Simulation summary

| formula | symmetry | case | theory | remark | result |
|---|---|---|---|---|---|
| aqueous conversion of [Ta(SO4)(OH)3(H2O)2] (distorted octahedral, singlet, ligand bound by 1 sulfuryl O) to [Ta(SO4)(OH)3(H2O)] (octahedral, singlet, ligand bound by 2 sulfuryl O) | - | balanced by liquid water; ligand, in any protonation state: sulfate | LC-ωPBE-D3(BJ)/SMD//B3LYP-D4 with no outer waters | not checked against measurements | standard Gibbs energy change at 25 °C 4.7 kJ/mol |
| zinc-blende SiGe | F4̄3m | Cuᵢ, an ordered alloy, charge 0, spin 1/2, about Td symmetry, nucleus: Cu with 4 Si at 2.45 Å and 6 Ge at 2.80 to 2.81 Å, part of the defect and with the most spin | HSE06 | transition-metal guests' couplings missed their lab check; probably depends on the cell's size | isotropic ⁶³Cu hyperfine coupling a 1723 MHz; axial ⁶³Cu hyperfine coupling b (A∥ = a + 2b) 0.00 MHz |
| tetragonal P42/nmc ZrO₂ with Sr substituting 3.12% of the cation sites and charge-compensating vacancies on 1.56% of the O sites | - | εxx = εyy = -1% referred to the polar phase's (111) plane, this phase's own lowest-energy orientation, one SQS realization, Zr₃₁SrO₆₃ | LDA | the same calculation in r2SCAN+rVV10 missed its lab check; functionals disagree widely | mean static permittivity (at fixed strain) 42.9; static permittivity normal to the film (at fixed strain, with its fourfold axis at about 55° to the film's normal) 50.4; lowest principal static permittivity (at fixed strain) 22.7; middle principal static permittivity (at fixed strain) 41.9; highest principal static permittivity (at fixed strain) 64.1 |
| solid Ba(C5Me5)2(thf)2 | - | molecular crystal, space group C2/c, Z = 4 in the primitive cell | rev-vdW-DF2 | - | density 1.354 g/cm³; lattice constant along the unique axis 20.418 Å |